Simulation summary

Nb₂Ru (I4/mcm, no. 140); MACE-MPA-0 (machine-learned potential); C44 56.43 GPa; Hill-averaged Poisson ratio 0.383; polycrystalline longitudinal elastic wave velocity vl 5.513 km s⁻¹; aggregate shear-wave velocity VS 2.403 km s⁻¹; θD^el 313.1 K